Computed values

* SiO2 in P1, Bi substituting for Si (site 3 of 4), 12.5% Bi: GGA-PBEsol ⟨d_NN⟩ (dopant site, 4-fold coordination) 2.112 Å, volume change per atom 0.826 %